Calculated properties

Bi₂Si₃O₉ in P6₃/m, hexagonal, W replacing Si, 1/6 substitution by OFR2 → net spin moment of the cell 1.999 μB, largest spin moment on one atom 1.441 μB
MgGa in P-6m2, (11-20) surface, 9.5 Å film by HSE12 (remark: doubtful: it includes the strain energy of another functional's geometry) → surface energy 0.70 J/m2
Pt₇Ag₄ in C2/m, monoclinic, (001) surface plane, film thickness 13.4 Å by r2SCAN → surface energy 1.62 J/m2
Fe₂RhAu, slab cut parallel to the (100) plane, approximately 8 Å in thickness, {110}-oriented with respect to the parent tetragonal axes by TM → net magnetic moment 1.74 μB/atom
CuPtSb in Cmce, orthorhombic, (110) surface plane, film thickness 9.8 Å by r²SCAN+D3(BJ) (remark: doubtful: it includes the strain energy of another functional's geometry) → surface energy 1.41 J/m2
La₅Ga₂Sn in I4/mcm, tetragonal, neutral Ga antisite on the La site (14-fold site), simulation box of 32 atoms by r2SCAN → mean outward shift of the defect site's first shell of neighbours -0.027 Å, largest shift of a host atom 0.259 Å
CeNiSb2 in P4/nmm, (101) surface, 11.8 Å film by r2SCAN → computed band gap 0.00 eV
Ca2HfO4 in Pbam, (100) surface, 8.5 Å film by r2SCAN → electron affinity 3.13 eV
Hf₂ZrCoCu₂Al₃ in Amm2, orthorhombic, (010) surface plane, film thickness 5.6 Å by PBEsol → density of states within about 0.2 eV of the Fermi level 0.851 states/eV per atom
MgLa₂Al₇ in P4̄m2, tetragonal, Cd replacing Al (site 1 of 5), 1/28 substitution by optB88-vdW → density of states within about 0.4 eV of the Fermi level 0.430 states/eV per atom
HfTi2NbN4 in P4mm by PBEsol → density of states within about 0.4 eV of the Fermi level 0.405 states/eV per atom
Pt₃Pd₄Au in C2/m, monoclinic, neutral missing Pd atom (next to 3 Au, 4 Pd and 5 Pt), 32-atom simulation cell, with respect to the elemental phases by PBEsol → formation energy 1.19 eV
In₂Al₄P₅As in P3m1, trigonal, neutral missing P atom (site 5 of 5), simulation box of 48 atoms by r2SCAN (remark: doubtful: the moment doesn't fit the electron count, so bands are partly filled on this k-mesh) → net spin moment of the cell 0.556 μB, largest spin moment on one atom 0.053 μB
SrPt₂GaAl in I4̄m2, tetragonal, Co replacing Pt, 1/10 substitution by r2SCAN → density of states within about 0.4 eV of the Fermi level 0.483 states/eV per atom
Sr2CaCu3O6 in C2/m by r2SCAN → density 5.485 g/cm³, mean distance to the nearest neighbour 2.089 Å, lattice constant a 8.706 Å, lattice constant b 5.493 Å, lattice constant c 6.416 Å, β of the conventional cell 97.93 °
SrBe₂P₂ in I4/mmm, tetragonal, neutral P antisite on the Be site, 25-atom simulation cell, with respect to the elemental phases by r²SCAN+rVV10 → formation energy 3.99 eV
FeAs4 in C2/m, (110) surface, 10.5 Å film by LDA → work function 4.96 eV
WAlO4 in C2/m, (110) surface, 9.7 Å film by HSE06 → electron affinity 3.84 eV
PdCo₂NiGe₂ in P3m1, trigonal by EV93 → net magnetic moment 0.18 μB/atom
marcasite-type ruthenium dinitride, (001) surface plane, film thickness 6.7 Å by r2SCAN → mean distance to the nearest neighbour 1.551 Å, distance between the film's outermost nuclei 5.244 Å, shortest distance between two atoms 1.245 Å
Hf₃W₃C₄Si₂ in P3m1, trigonal, Nb replacing Hf (site 2 of 3), x_Nb = 16.7% by MS-B86bl → density of states within about 0.4 eV of the Fermi level 0.412 states/eV per atom
copper selenophosphate (Cu₃PSe₄) in Pmn2₁, orthorhombic, Hg replacing Cu (site 1 of 2), x_Hg = 8.33% by r2SCAN → lattice constant a 7.851 Å, lattice constant b 6.686 Å, lattice constant c 6.413 Å, mean distance from the doped site to its 4 nearest neighbours 2.680 Å, change in volume per atom 3.127 %
ZrSnTe₃S, 2D slab by r2SCAN (remark: doubtful) → work function 5.33 eV
La₂Pt₄Zn₃Al in P4̄m2, tetragonal, neutral La antisite on the Pt site (site 2 of 3), 30-atom simulation cell, with respect to the elemental phases by r²SCAN-L (remark: doubtful: it includes the strain energy of another functional's geometry) → formation energy 2.37 eV
HfPd9Zn2 in P4/mmm by PBEsol → density of states within about 0.4 eV of the Fermi level 0.804 states/eV per atom
Li5IrO4 in C2/m by MS1 → density of states within about 0.4 eV of the Fermi level 0.236 states/eV per atom, spin polarisation near the Fermi level -82.51 %, largest spin moment on one atom 1.345 μB
CuAl2AsSe2 in I-4m2, Sb substituting for Se, 1 in 10 by LDA → computed widest gap near the Fermi level 0.376 eV, computed gap between filled and empty levels 0.000 eV
Zr₆Ga₂Al in P6̄2m, hexagonal, (101̄0) surface plane, film thickness 19.5 Å by HSEsol → work function 3.67 eV
RbKSc2As2O in I4mm, (100) surface, 4.3 Å film by r²SCAN+D3(BJ)-ATM (remark: doubtful: it includes the strain energy of another functional's geometry) → surface energy 0.81 J/m2
InSbSe in Cm, monoclinic, Bi replacing Se (site 2 of 2), 1/12 substitution by HSE06+D3(BJ) → computed widest gap near the Fermi level 1.197 eV, computed gap between filled and empty levels 0.000 eV
K2TeI4 in I4/mmm by PBEsol+D3 → bulk modulus 12 GPa
TiNb₂Mo₅ in I4/mmm, tetragonal, Hf replacing Ti, 1/4 substitution by r2SCAN → lattice constant a 6.387 Å, lattice constant c 6.381 Å, mean distance from the doped site to its 8 nearest neighbours 2.798 Å, change in volume per atom 0.837 %